SnBi2PbO6 in R3 was studied in DFT-PBEsol, where its formation energy equals -1.4 eV/atom. Within DFT-PBEsol, barium nickelate in P6₃mc, hexagonal (+2% biaxial strain in the (10-10) plane) (remark: doubtful) is found to have a mean electron effective mass of 1.56 m_e. NiCa₂O₃F in P4/nmm, tetragonal (on the lattice of Sr2NiO3F) was studied in DFT-r2SCAN, where its net magnetic moment equals 0.1 μB/atom. CsCl-type neptunium monotelluride was studied in MACE-MPA-0 (machine-learned potential), where its volume equals 26 Å³/atom.